Calculated properties

Task: estimate the RPBE ΔSCF on r2SCAN+rVV10 geometries result for a surface Ni atom (bonded to 5 Si; 0.1 Å below the surface's top heavy atom; one of 4 alike) of bare Pnma-NiSi(010) (shortest cell edge along b) (remark: its lab check passed, but had no case like this; the thin slab distorts; the surface is metastable, as it has a lower form).
Answer: XPS chemical shift of Ni 2p3/2 from the substrate component -0.88 eV